Simulation summary

| compound | symmetry | method | refractive index at long wavelengths | electronic permittivity | refractive index at 589 nm | birefringence at long wavelengths | birefringence at 589 nm | onset of direct absorption at 1 per μm [eV] |
|---|---|---|---|---|---|---|---|---|
| NaRhSe$_2$ | P$\bar{3}$m1 | r2SCAN shifted to the HSE06 gap | 3.24 | 10.5 | 4.94 | 0.565 | 1.231 | 1.81 |
| Tl$_2$HfI$_5$Cl | I4mm | r2SCAN+rVV10 shifted to the HSE06 gap | 2.29 | 5.25 | 2.46 | 0.009 | 0.000 | 2.90 |